[r2SCAN meta-GGA] La2Am (R-3m, no. 166): mean atomic volume = 37.0 Å^3/atom